Computed values

LAK on r2SCAN geometries run on a-In–Ga–Zn–O with cation ratio In:Ga:Zn = 4:1:1, O atom (bonded to 1 In, 1 Ga and 1 Zn; 3.36 Å from the defect) at an O vacancy (charge 0; the missing O was bonded to 3 In and 1 Zn; nearest metals In at 1.9 Å, In at 2.2 Å, Zn at 2.5 Å, In at 2.6 Å and Ga at 3.2 Å) (remark: such values missed their lab check; a learned potential made the glass) finished: ¹⁷O quadrupole coupling constant (C_Q) = 4.36 MHz
r2SCAN run on initially bare cubic TaN(100), then modified (N replaced by O: 5.2 per nm²), recoil ejection of N from the surface, momentum imparted along the outward normal to N lying 2.38 Å below the uppermost atom and held to the surface by 4 N-Ta bonds, 0.77 nm² surface cell at 0 K finished: mean length of its N–Ta bonds with the surface prior to the kick = 2.08 Å, atoms-in-molecules (AIM) charge on the kicked N before the impulse = -1.64 e, mean partial charge from Bader analysis on the tantalum attached to it before momentum transfer = 1.53 e
HSE06 run on monoclinic HfO2 in P21/c, Nb on Hf's site next to Sr on Hf's site, charge -2, spin 1/2, about C1 symmetry, nucleus: Hf with 7 O at 2.04 to 2.25 Å, 3.55 Å from the atom with the most spin (remark: hardly checked against measurements for such a metal; the isotropic part lacks core polarization) finished: principal component of A(¹⁷⁷Hf) with the smallest absolute value = 5.77 MHz, ¹⁷⁷Hf principal hyperfine coupling constant (middle by magnitude) = 6.19 MHz, largest-magnitude principal value of the ¹⁷⁷Hf hyperfine tensor = 6.80 MHz
a collision-limit estimate on CCSD(T)//PBE0-D3(BJ) run on gas-phase reaction Hf(iPr)(OMe)3 → Hf(OMe)3 + iPr (remark: not checked against measurements) finished: log10(k∞,max/s⁻¹) at 200 °C = -11.0, log10(k∞,max/s⁻¹) at 300 °C = -5.6, log10(k∞,max/s⁻¹) at 400 °C = -1.8
r2SCAN run on In-Zn-O in the amorphous phase (In:Zn at. ratio 5:1), O atom (bonded to 4 In; 3.95 Å from the defect) at an O vacancy holding one H (charge +1; as H on metal; the missing O was bonded to 3 In; nearest metals In at 1.9 Å, In at 2.0 Å, In at 2.1 Å, In at 3.6 Å and In at 3.7 Å) (remark: such values missed their lab check; a learned potential made the glass; the sign means little, as η is near 1) finished: ¹⁷O quadrupole coupling constant (C_Q) = -2.02 MHz, electric-field-gradient (EFG) asymmetry η = 0.95
r2SCAN run on Ga-Zn-O in the amorphous phase (Ga:Zn at. ratio 2:1), Ga atom (bonded to 5 O; 3.67 Å from the defect) at an O vacancy (charge +2; the missing O was bonded to 2 Ga and 1 Zn; nearest metals Ga at 2.0 Å, Ga at 2.3 Å, Zn at 2.5 Å, Ga at 3.1 Å and Ga at 3.4 Å) (remark: such values missed their lab check; a learned potential made the glass; includes a lasting rearrangement of the glass) finished: ⁷¹Ga C_Q = -11.0 MHz, electric-field-gradient (EFG) asymmetry η = 0.41
rev-vdW-DF2//r2SCAN+rVV10 run on InMe3 adsorbed on α-cristobalite SiO2(101) with 4.9 Si-H per nm², intact molecule, surface coverage 0.61 nm^-2 (remark: not checked against measurements) finished: adsorption energy (negative if bound) = -0.45 eV
r2SCAN+rVV10 run on Si(100)-(2×1), with one NH2 and one H on each dimer, and every NH2 on the same side of the row, band of the scissor of CH2 bonded to C and N (mixed with the antisymmetric deformation of CH3 bonded to C; 2 modes per cell) at the reacting site after the step N-H* + Hf(NEtMe)4 → N-Hf(NEtMe)3* + HNEtMe, 1.2 nm² cell (remark: the product may have lower forms) finished: relative weight of the specified vibration in the band = 65 %
HISS run on ordered Hf0.5Zr0.5O2 in Pc, No. 7, substitutional gallium on the hafnium site complexed with an oxygen-site vacancy, O site, CN = 2 Hf + 1 Zr, ⟨d⟩ = 2.11 Å, M = 0 μB (q = +1) and 1 μB (q = 0), metastable geometry for q = +1 (remark: one charge is never the lowest (negative U); such barriers missed their lab check, and real ones can be far lower) finished: height of the crossing point above the initial-state minimum in the configuration coordinate diagram, electron capture at q = +1 = 0.07 eV, Eb (Marcus), electron capture, q = +1 = 0.01 eV
RPBE//r2SCAN+rVV10 run on hydrogen-covered silicon (111) surface, neutral N atom on Si's site, 1.15 nm² simulation cell (remark: r2SCAN+rVV10 missed its lab check) finished: segregation energy from layer 8 to the surface layer, with the site's H released as ½ H2 gas (negative if favorable) = -1.30 eV
LAK on r2SCAN geometries run on Ga-Zn-O in the amorphous phase (Ga:Zn at. ratio 1:5), O atom (bonded to 4 Zn at 1.95 to 2.08 Å) (the higher in coupling of 2 such), pristine structure from quench run 4 (remark: such values missed their lab check; a learned potential made the glass) finished: ¹⁷O quadrupole coupling constant (C_Q) = 2.06 MHz
RPBE//rev-vdW-DF2 run on reaction Ni(tmeda)Cl2* → Ni(tmeda)Cl* + Cl* on Al/Ni-terminated NiAl(110) precovered with 3.0 CH3CH(CH2)CH3 per nm², 1.64 nm² cell, tmeda: tetramethylethylenediamine (remark: the barrier may be far too high, as the path may not begin at the reactant's lowest pose; any barrier to entering the layer is left out; may be bound too weakly, as this method favours another spin) finished: apparent activation barrier, referenced to the gas-phase reactant = 2.50 eV
LAK on r2SCAN geometries run on amorphous InGaZnO4 (cooled at 3 K/ps), O atom (bonded to 1 In and 2 Ga; 2.62 Å from the defect) at an O vacancy with one H 2.9 Å away (charge -1; as H on metal; the missing O was bonded to 3 In; the metals nearest to the vacant site are In at 1.9 Å, In at 1.9 Å, In at 2.0 Å, Zn at 2.9 Å and Ga at 3.5 Å) (remark: such values missed their lab check; a learned potential made the glass; metals trap two of the electrons, and in HSE06 such forms are almost never as stable as charge +1; includes a lasting rearrangement of the glass) finished: ¹⁷O quadrupole coupling constant (C_Q) = 4.86 MHz
r2SCAN + T-matrix and Boltzmann transport run on c-boron arsenide, substitutional sulfur on the arsenic site, 1 × 10²⁰ cm⁻³ neutral defects, each with 1 unpaired spin (remark: this method missed its lab check; leaves out scattering by the defect's spin or reorientation) finished: mean phonon-defect scattering rate at 1.5 THz (mass perturbation only) = 0.070 ns⁻¹, mean phonon-defect scattering rate at 2 THz (mass perturbation only) = 0.22 ns⁻¹, mean phonon-defect scattering rate at 3 THz (mass perturbation only) = 1.2 ns⁻¹, mean phonon-defect scattering rate at 4 THz (mass perturbation only) = 4.4 ns⁻¹, mean phonon-defect scattering rate at 6 THz (mass perturbation only) = 31 ns⁻¹, mean phonon-defect scattering rate at 8 THz (mass perturbation only) = 49 ns⁻¹
HSE06 run on wurtzite AlN in P63mc, Be on Al's site next to Hf on Al's site, in its lowest form at each charge (remark: its two charges lie on unlike sites or axes; not checked against measurements) finished: ε(+1/0) − E_VBM at ΔV/V = -1.5% (hydrostatic) = 0.384 eV, ε(+1/0) − E_VBM at ΔV/V = +1.5% (hydrostatic) = 0.512 eV, thermodynamic transition level ε(+1/0) relative to the valence band maximum under -2% biaxial strain in the (001) plane = 0.624 eV, thermodynamic transition level ε(+1/0) relative to the valence band maximum under +2% biaxial strain in the (001) plane = 0.236 eV, (+1/0) charge transition level above the VBM at -1% strain under uniaxial stress along [100], most favorable defect orientation = 0.487 eV, (+1/0) charge transition level above the VBM at +1% strain under uniaxial stress along [100], most favorable defect orientation = 0.411 eV
PBEsol on rescaled r2SCAN geometries run on ditantalum nitride (Ta2N) in P-31m, No. 162, V_Ta–C complex, C adjacent to 5 Ta, with N of the host shifted off the regular lattice sites (remark: not checked against measurements; the lowest interstitial has a host atom off its site, which may take a high barrier to reach; in the undisturbed crystal it would dissolve less, bind to vacancies more strongly and perhaps move faster) finished: binding energy of interstitial carbon to the vacancy excluding ZPE (positive for attraction) = 0.12 eV, Eb(C–vacancy) for interstitial C (positive = bound, incl. r²SCAN ZPE) = 0.13 eV
rev-vdW-DF2 run on hydroxylated α-Al2O3(0001) (15.3 bridging OH/nm²), band of the Al-O stretch of O bonded to two Al and Ru (mixed with the bend of CH bonded to two C and Ru; one mode per cell) at the reacting site after the step O-H* + Ru(EtCp)2 → O-Ru(EtCp)* + EtCpH, slab model with a cell area of 1.4 nm² (remark: such values missed their lab check in r2SCAN+rVV10; the product may have lower forms) finished: harmonic frequency = 753 cm-1
DD-PBE0 on HSE06 geometries run on beta-gallium oxide in C2/m, No. 12, gallium-site vacancy, charge +1, spin 1, on the Ga site with 4 O at a mean 1.84 Å, about C1 symmetry, nucleus: Ga with 6 O at 1.91 to 2.17 Å, 8.55 Å from the atom with the most spin (remark: a lower, rearranged state exists; the state is in doubt) finished: CQ(⁶⁹Ga) = 25.3 MHz, net unpaired spin inside the atomic Voronoi polyhedron = -0.001 electrons
r2SCAN on r2SCAN+rVV10 geometries run on clean Ir(111) surface, C atom (in a molecule with no bond to the surface; bonded to 3 H and C; one of 4 alike) of intact adsorbed SiH3(NiPr2), coverage 0.98 × 10¹⁴ cm⁻² (remark: at best metastable, as a reacted form is lower) finished: Bader effective charge of carbon in the ground state = -0.06 e, Bader charge on core-ionised C, counting the hole's positive charge = -1.11 e, extra electrons in the adsorbate's Bader volumes with the core hole relative to the ground state (overestimate of charge transfer) = 0.30, peak-to-peak variation of the initial-state carbon 1s shift among like atoms = 0.15 eV
TASK run on N on O's site with added H near the interface of amorphous Al2O3 on amorphous InGaZn4O7, 2.2 Å into the amorphous InGaZn4O7 from interface 1 (remark: one site in one model; one charge is only metastable; the glass itself may hold the carrier; the passivant doesn't stay bonded at the defect; includes a wider rearrangement of the stack; an unsure charge correction; its depth differs with its charge; the same calculation in HSE06 missed its lab check) finished: +5/+4 CTL referenced to the VBM of amorphous InGaZn4O7 = -0.04 eV
r2SCAN ΔSCF on r2SCAN+rVV10 geometries run on hydroxylated wurtzite ZnO(0001), with 5.6 bridging OH per nm², surface Zn atom (bonded to 3 O, and to Cl of the adsorbate; 1.3 Å below the adsorbate-free surface's top heavy atom; one of 2 alike) beside reacted AlCl3 (split into AlCl2 (on O and Zn) and Cl (on Zn)), coverage 0.92 per nm² (remark: its lab check passed, but had no case like this; the slab has an unscreened polarization field; the slab's own field lowers the top's lines by roughly 0.2 eV against the substrate's; its calibration, in a metal, may not carry over; other products may be lower) finished: BE(Zn 2p3/2) relative to E_vac of the surface prior to adsorption (single-line experimental calibration) = 1024.50 eV
rev-vdW-DF2 run on GaN(10-10), with one F on each top Ga and one H on each top N, band of the antisymmetric Ga-N stretch of NH bonded to three Ga (11 modes per cell), 1.0 nm² cell (remark: less sure, as it couples to atoms that were held) finished: mean harmonic wavenumber weighted by IR intensity = 580 cm-1
r2SCAN+rVV10 on rescaled PBEsol geometries run on TiN in Fm-3m, (243) surface, unreconstructed, vicinal to Ti-ended (111), lowest-energy edge termination in PBEsol at midway chemical potentials, whose least coordinated atom is Ti with 3 neighbours, with 1 more N atom per period than the crystal and its terraces would have (remark: not checked against measurements; run without spin, though a magnetic state lies lower) finished: work function φ = 4.12 eV [measured: TiN (Fm-3m): work function 3.74 eV]
ωB97M-V/SMD//B3LYP-D4 run on Si–N bond cleavage by OH⁻ at SiF2-NH in the SiF2NH(SiH2NH)3 ring (silicon nitride cluster model) in aqueous solution, microsolvated by 3 extra waters, 1 mol/L etchant, associative route (remark: this method missed its lab check; in ωB97M-V/SMD it lies below a neighboring minimum, so is no barrier from that side) finished: Gibbs free energy change from the isolated reactants to the second transition state (involving 2 H transfers) at 25 °C = 25.4 kJ mol⁻¹, G_rel of the 3rd TS (H transfer, T = 25 °C, zero at separated reactants) = 6.0 kJ mol⁻¹
harmonic transition-state theory on RPBE//rev-vdW-DF2 run on the reaction MoOCl4* → MoOCl3* + Cl* on Si-terminated Mo3Si(110) precovered with 17.7 Mo per nm², 1.35 nm² cell (remark: may be too fast, as any rise to the separated fragments isn't counted) finished: common logarithm of the reaction probability per molecule striking the surface from the gas at 300 °C = 0.0
CCSD(T) with measured sublimation enthalpies and rev-vdW-DF2's formation energy of the solid run on reaction Ni(Me-amd)2(g) + 1/3 Si3H8(g) → NiSi(s) + 2 CH3NC(CH3)NCH2(g) + 7/3 H2(g), Me-amd: N,N'-dimethylacetamidinate finished: ΔHr at 298 K = 0.46 eV
HSE06 run on complex of one oxygen vacancy and 2 hydrogen atoms near the interface of Al2O3 on Ge(001), located 0.4 Å into the amorphous Al2O3 film from interface 1, the upper (001) germanium surface (remark: one site in one model; the passivant doesn't stay bonded at the defect; not checked against measurements) finished: binding energy of 2 H relative to free atoms (positive = bound), in charge state 0 before and after = 5.72 eV, dissociation energy into 2 free H atoms, Fermi level at midgap of Ge = 5.72 eV, binding energy of 2 H atoms with respect to free atoms, positive for bound, Fermi level at the Ge conduction-band edge = 5.72 eV
rev-vdW-DF2//r2SCAN+rVV10 run on clean (001) surface of GaAs in the β2(2×4) structure, reaction PH2C(CH3)3(g) → PHC(CH3)3* + H* (dissociative adsorption) at the two atoms of one dimer (bare As and bare As), dimer of the uppermost layer, lateral cell area of 2.55 nm² (remark: not checked against measurements; the adsorbed state is at another site) finished: adsorption energy before reaction, E(adsorbed) − E(separated) = -1.14 eV
r2SCAN with HSE06 band edges run on Al7BN8 in Cm, No. 8, substitutional iron on the boron site, ordered alloy (remark: a charge may not be stable; the carriers may be the host's own; this method missed its lab check) finished: minimum stable charge q_min = -2 e
RPBE ΔSCF on r2SCAN+rVV10 geometries run on bare Cu(111), C atom (in CH3; bonded to 3 H, and to 3 Cu of the surface; one of 2 alike) of the adsorbed product of the step AlMe* → Al* + Me* (earlier: AlMe3 monomer dissociates at its bond to Me, then the fragment gives Me to the face), coverage 1.14 per nm² (remark: its lab check passed, but had no case like this; the product may have lower forms) finished: EB(C 1s) (EF = 0, calibrated to one experimental line) = 283.73 eV
RPBE//rev-vdW-DF2 run on H elimination from Mo((CH3)3CN)2Cl2* to Mo(CH3C(CH2)(CH3)N)((CH3)3CN)Cl2* + H* on the Al-covered (14.3 per nm²) (110) face of molybdenum, periodic surface cell of 1.75 square nanometres finished: apparent activation barrier, referenced to the gas-phase reactant = 1.06 eV
RPBE//rev-vdW-DF2 run on H2O on Ru(10-15) precovered with 1.8 ethylbenzene molecules per nm², 1.69 nm² cell, PhEt: ethylbenzene (remark: the same calculation in rev-vdW-DF2 missed its lab check on clean surfaces; the clean surface's cell may differ in width) finished: ΔE_ads relative to the clean surface (positive = weaker adsorption) = 0.26 eV